DFT results

Ge3O4 (Pbam), at 300 K; r²SCAN; frequency below which heat is carried in 100 nm grains (50%): 95 cm-1; frequency below which heat is carried in 100 nm grains (90%): 231 cm-1
Sr2MnWO6 (P2_1/c), at 300 K; r2SCAN+U; frequency below which heat is carried in 100 nm grains (50%): 64 cm-1; frequency below which heat is carried in 100 nm grains (90%): 337 cm-1
CuZnCoF6 (C2/c), at 300 K; r2SCAN+U; frequency below which heat is carried in 100 nm grains (50%): 71 cm-1; frequency below which heat is carried in 100 nm grains (90%): 204 cm-1
Ba3YPtRuO9 (C2/m), at 600 K; r²SCAN; frequency below which heat is carried in 100 nm grains (50%): 54 cm-1; frequency below which heat is carried in 100 nm grains (90%): 251 cm-1
Sr3AsN (Pnma), at 300 K; r2SCAN+rVV10; frequency below which heat is carried in 100 nm grains (50%): 76 cm-1; frequency below which heat is carried in 100 nm grains (90%): 326 cm-1
double perovskite Sr2InTaO6, at 600 K; r²SCAN; frequency below which heat is carried in 100 nm grains (50%): 70 cm-1; frequency below which heat is carried in 100 nm grains (90%): 367 cm-1
Sr2ZnUO6 (P21/c), at 300 K; r²SCAN; frequency below which heat is carried in 100 nm grains (50%): 73 cm-1; frequency below which heat is carried in 100 nm grains (90%): 490 cm-1
Sr2TiO3F2 (P4/nmm), at 300 K; r²SCAN; frequency below which heat is carried in 100 nm grains (50%): 110 cm-1; frequency below which heat is carried in 100 nm grains (90%): 419 cm-1